First-principles data

At the SCAN level, silicon incorporated on the nitrogen sublattice (site 4 of 5) in YSc3InN5 (R3m, rhombohedral) (1 in 15) (remark: doubtful: it includes the strain energy of another functional's geometry) shows an energy of substitution of 6.64 eV.
At the PBEsol level, a neutral phosphorus-on-aluminum antisite (next to 3 As and 1 P) in ordered AlP0.5As0.5 (R3m, rhombohedral) (28-atom cell) shows a mean radial displacement of the defect's first coordination shell (positive outward) of 0.043 Å and a largest displacement magnitude among host-lattice atoms of 0.099 Å.
At the PBEsol level, a (100) film of Co4Pd3 (about 10 Å thick ({211} on the underlying cubic axes)) shows a WF of 4.74 eV.
According to PBEsol, a (101)-oriented PdPb2 surface (I4/mcm, tetragonal) (4.4 Å film) has an electronic density of states near the Fermi level (within about 0.2 eV) of 0.468 states/eV per atom.
According to HSE06, a (11-20)-oriented TiSi3C4 surface (P3m1, trigonal) (7.8 Å film) has an IP of 5.09 eV.
According to PBE+D3(BJ), H16As3PF4 (Cm, monoclinic) has an average nearest-neighbor distance around P (CN = 3) of 1.422 Å and an average nearest-neighbor distance around As (CN = 3) of 1.519 Å.
According to r2SCAN, a neutral carbon vacancy (next to 5 Ta and 1 Zr) in ZrTa3C4 (P2_1/m, monoclinic) (32-atom cell) has an electronic density of states near the Fermi level (within about 0.4 eV) of 0.298 states/eV per atom.
At the LAK level, a neutral aluminum vacancy (14-fold site) in IrCo2Ni3Al6 (I4/mmm, tetragonal) (24-atom cell, from the pure elements) (remark: doubtful: it includes the strain energy of another functional's geometry) shows an E_form of 2.64 eV.
At the PBEsol level, GaN (under +4.5% of biaxial strain in the (0001) plane) shows a calculated widest band gap in the vicinity of the Fermi level of 1.160 eV and a calculated HOMO-LUMO energy gap ΔEHL of 1.160 eV. When unstrained GaN (wurtzite, P63mc) is measured, the band gap is 3.4 eV (at Γ).
At the r2SCAN level, a (10-11)-oriented Ga3Ge2 surface (R-3m, rhombohedral) (5.3 Å film) shows a calculated band gap of 0.00 eV.
According to LDA, CdSn3O4 (Amm2, orthorhombic) has a formation energy from the elements of -1.25 eV per atom.
At the LDA level, MnFeNi2 (P4/mmm, tetragonal) (remark: doubtful: it relaxed to a cell whose proportions differ from the given one's by over 8%) shows an electronic density of states near the Fermi level (within about 0.4 eV) of 1.155 states/eV per atom, a spin polarisation near the Fermi level of 19.68 % and a maximum local spin moment of 2.658 μB.
According to PBE, Mg3Cd3Te5Se (Cm, monoclinic) has an average nearest-neighbor distance around Cd (CN = 4) of 2.829 Å and an average nearest-neighbor distance around Mg (CN = 4) of 2.794 Å.
According to LAK, As substituting for Sb in ZrTiAl2Sb2 (F222) (25% As) has an electronic density of states near the Fermi level (within about 0.4 eV) of 0.403 states/eV per atom.
According to LDA, Sc2Si3N4O3 (P-42_1m, tetragonal) has a calculated band gap of 2.30 eV.
At the optB86b-vdW+U level, cerium incorporated on the yttrium sublattice in YIn2AlO6 (R3, rhombohedral) (25% Ce) shows a total magnetization of the cell of 1 μB and a maximum local spin moment of 0.984 μB.
According to LDA, the (110) surface of chalcopyrite CuAlS2 (I-42d) (7.4 Å film) has an IP of 5.62 eV.
At the PET-OMat-S (machine-learned potential) level, a neutral titanium vacancy in ZrTiN (Pmn2_1, orthorhombic) (24-atom cell, from the pure elements) shows an E_form of 3.47 eV.
At the r2SCAN+rVV10 level, a neutral hafnium-on-silicon antisite (site 2 of 2) in ZrSnHf2Si4O16 (Immm, orthorhombic) (24-atom cell) shows a calculated widest band gap in the vicinity of the Fermi level of 3.113 eV and a calculated HOMO-LUMO energy gap ΔEHL of 3.113 eV.
At the SevenNet-0+D3(BJ) (machine-learned potential) level, Bi substituting for Te in In4TeSe2S (P3m1) (1 in 4) shows an energy of substitution of 1.05 eV.
According to PET-OMAD-S (machine-learned potential), ordered Ga0.5Al0.5P (Cm, monoclinic) has a volume of 20.3 Å³/atom.
According to r2SCAN+D3(BJ), In substituting for Hf in GeHfO4 (F-43m) (1 in 4) (remark: doubtful: it includes the strain energy of another functional's geometry) has an energy of substitution of 8.58 eV.
At the r2SCAN level, wurtzite AlAs (P6_3mc, hexagonal) shows a lattice parameter a of 4.005 Å, a c-axis length of 6.589 Å, a ρ of 3.697 g/cm^3, an average nearest-neighbor distance ⟨dNN⟩ of 2.456 Å and a minimum atomic pair distance r_min of 2.456 Å. Experimentally, AlAs (phase not stated) has a density of 3760 kg/m³ (4 K).
At the PBE+D3(BJ) level, Bi2Sb2SeTe5 (Pm) shows a formation energy from the elements of -0.20 eV per atom.
According to WC, a (010)-oriented GaAlNP surface (Cm, monoclinic) (5.2 Å film) has an electron affinity χ of 3.95 eV.
According to rSCAN, a neutral silicon vacancy in HfPtSi (F-43m, cubic) (24-atom cell, from the pure elements) (remark: doubtful: it includes the strain energy of another functional's geometry) has an E_form of 3.70 eV.
According to PBE, rock-salt LaAs (Fm-3m) has an electronic density of states near the Fermi level (within about 0.4 eV) of 0.151 states/eV per atom.
At the HSE06 level, In2GaAlN4 (Pm, monoclinic) (remark: doubtful: it includes the strain energy of another functional's geometry) shows a ΔE_mix vs. Pm Ga3AlN4 and Pm In3AlN4 of -1.457 meV per atom.
According to SCAN, a sheet of MoSeTe (P3m1, trigonal) (1 layer) (remark: doubtful) has an electron affinity χ of 4.22 eV.
According to r2SCAN+D3(BJ), W2MoSi6 (C222, orthorhombic) has a volume of 13.1 Å³/atom.
At the LDA level, a (110)-oriented alpha-MoSi2 surface (I4/mmm, tetragonal) (11.4 Å film) shows a WF of 4.68 eV. Measurements on MoSi2 (I4/mmm) find a work function of 4.73 eV.
At the SCAN level, 1T-TiSe2 (P-3m1) (remark: doubtful: it includes the strain energy of another functional's geometry) shows a formation energy from the elements of -1.23 eV per atom.